a-GaZnO (Ga:Zn = 1:1), Zn atom (bonded to 4 O; 3.74 Å from the defect) at an O vacancy holding one H (charge -1; as H on metal; the missing O was bonded to 2 Ga and 2 Zn; nearest metals Ga at 1.3 Å, Zn at 1.8 Å, Zn at 2.1 Å, Zn at 3.2 Å and Zn at 3.4 Å) by r2SCAN meta-GGA (remark: such values missed their lab check; a learned potential made the glass; metals trap two of the electrons, and in HSE06 such forms are almost never as stable as charge +1) -> quadrupole coupling C_Q of ⁶⁷Zn 16.0 MHz, field-gradient asymmetry η 0.69
bare TiN(100), reaction [C4H9S]* + MoCp2H2 → H* + [C4H9S]MoH(C5H5)2 (MoCp2H2 = bis(cyclopentadienyl)dihydridomolybdenum) at a full inhibitor layer of butanethiol (bound by BuSH → C4H9S* + ½ H2; 5.6 per nm²), 1.78 nm² cell by optB88-vdW//r2SCAN+rVV10 (remark: not checked against measurements; from a constrained structure, not a true saddle; the reference layer relaxed to a lower form) -> transition-state energy (relative to the separated reactants) 4.11 eV, activation barrier (from the adsorbed state) 4.64 eV
Ir(111), with a quarter layer of O in fcc hollows (2×2), reaction RuCp2 → C10H9Ru* + H* (dissociative adsorption), 1.02 nm² cell by r2SCAN+rVV10 (remark: the saddle covers only a later part of the step) -> Bader charge of the reacting Ir atom at the transition state 0.22 e, Bader charge of the reacting O atom at the transition state -0.87 e, Bader charge of the reacting C atom at the transition state -0.17 e, Bader charge of the reacting H atom at the transition state 0.04 e
bare Cu(111), bis(ethylcyclopentadienyl)ruthenium adsorbed on a full inhibitor layer of 2,2,6,6-tetramethyl-3,5-heptanedione (enol) (bound by Hthd → C11H19O2* + ½ H2; 1.3 per nm²), less one molecule per cell,, 1.48 nm² cell by transition-state theory on rev-vdW-DF2//r2SCAN+rVV10 (remark: not checked against measurements; the inhibitors move aside, over an unknown barrier; with estimated vibrations) -> Arrhenius activation energy of molecular desorption (250 °C) 0.89 eV, log10 of the rate constant of molecular desorption in s⁻¹ (150 °C) 7.6, log10 of the rate constant of molecular desorption in s⁻¹ (250 °C) 9.7, log10 of the rate constant of molecular desorption in s⁻¹ (350 °C) 11.0
gas-phase dissociative ionization e⁻ + WCpH2 → WCpH + H⁺ + 2 e⁻ by B2GP-PLYP-D3(BJ)//ωB97X-D3(BJ) (remark: not checked against measurements; a ground state's spin is unsure) -> thermochemical threshold energy at 0 K 16.43 eV
LiCaSi2 in Pnma, r2SCAN structure, axes b < a < c by LAK -> product ρλ of resistivity and mean free path (constant mean free path, along a) 39.1 ×10⁻¹⁶ Ω m², product ρλ of resistivity and mean free path (constant mean free path, along b) 16.1 ×10⁻¹⁶ Ω m², product ρλ of resistivity and mean free path (constant mean free path, along c) 48.9 ×10⁻¹⁶ Ω m², product ρλ of resistivity and mean free path (constant mean free path, from the conductivity's mean over directions) 27.8 ×10⁻¹⁶ Ω m²
otherwise H-covered Ge(001)-2×1, reaction Si2H5* → SiH* + SiH4(g) (elimination from an adsorbed fragment; the group's SiH3 leaves with one of its own H atoms) at the two atoms of one dimer (Ge-Si2H5 and Ge-H), 2.56 nm² cell by ωB97M-V//r2SCAN+rVV10 (remark: not checked against measurements) -> activation barrier (from the start of the path) 1.79 eV, reverse barrier (from the adsorbed products) 0.10 eV, overall barrier (largest rise from any state to a later one, desorption included) 2.01 eV
single Ga-for-Ta substitution in the uppermost atomic plane of Ta(110) by r2SCAN+rVV10 on rescaled rev-vdW-DF2 geometries (remark: the same calculation in rev-vdW-DF2 missed its lab check on pure metals) -> substitution energy (Ga taken from gaseous GaH3 minus 3/2 H2, Ta returned to solid Ta) -2.66 eV, segregation energy (from the like site 4.6 Å deep, negative if this site is favored) -0.72 eV
α-quartz SiO2 in P3221, trigonal, N(O)-Cu(i), charge +2, spin 1, about C1 symmetry, nucleus: O with 2 Si at 1.63 to 1.67 Å, 3.46 Å from the atom with the most spin by r2SCAN on HSE06 geometries (remark: the sign means little, as η is near 1) -> quadrupole coupling eQVzz/h of ¹⁷O -4.47 MHz
bare (0001) face of ruthenium, reaction AlMe3 → C3H8Al* + H* (by C-H scission; AlMe3 = trimethylaluminium) at a full inhibitor layer of aniline (bound by aniline → C6H6N* + ½ H2; 1.9 per nm²), surface cell area 1.57 nm² by r2SCAN+rVV10 (remark: not checked against measurements; other bonds change too) -> reaction energy (from the separated reactants to the adsorbed products) -1.93 eV
SiF4 adsorbed on fluorinated wurtzite ZnO(10-10), with 11.9 F per nm², coverage 0.75 per nm², intact by r2SCAN+rVV10 (remark: distant slab atoms move, so it may depend on the cell's size; the surface is metastable, as it has a lower form; a bond of the surface opens) -> deformation energy of the surface 2.43 eV, deformation energy of the adsorbate 3.48 eV, interaction energy of the deformed adsorbate and surface -6.68 eV, nonlocal dispersion term of the adsorption energy -0.43 eV, zero-point energy change on adsorption 0.02 eV, highest harmonic wavenumber of the adsorbate 992 cm-1
Mg-Zr codoped zincblende GaN with 25% and 25% of the cations replaced, respectively, fully relaxed, single Ga24Mg12Zr12N48 SQS by HSE06 on r2SCAN+rVV10 geometries (remark: this method missed its lab check) -> theoretical band gap (counting any defect levels) 2.64 eV
the gas-phase dissociation ZnEt2(py) → ZnEt2 + pyridine, py: pyridine by r2SCAN-D4//ωB97X-D3(BJ) (remark: not checked against measurements) -> bond dissociation energy at 0 K 0.43 eV
gas-phase dissociative electron attachment e⁻ + MgCl(SMe) → MgCl + SMe⁻ by PBE0-D3(BJ)//ωB97X-D3(BJ) (remark: not checked against measurements) -> thermochemical threshold energy at 0 K 1.34 eV
reaction WH2(Cp)* → WH(Cp)* + H* on W(110) by harmonic transition-state theory on rev-vdW-DF2 (remark: this method missed its lab check on barriers) -> log10 of the forward rate constant in s⁻¹ (200 °C) 11.3, log10 of the forward rate constant in s⁻¹ (300 °C) 11.6, log10 of the forward rate constant in s⁻¹ (400 °C) 11.8, log10 of the backward rate constant in s⁻¹ (300 °C, per site at unit coverages) 10.2
pair of neutral Ga and Ir atoms in vacuum, lowest electronic state found, relative to the separated-atom limit by scalar-relativistic r2SCAN (remark: not checked against measurements; lacks spin-orbit coupling, which matters here) -> interaction energy (1.6 Å apart) 7.933 eV, interaction energy (1.8 Å apart) 0.281 eV, interaction energy (2 Å apart) -2.512 eV, interaction energy (2.2 Å apart) -3.313 eV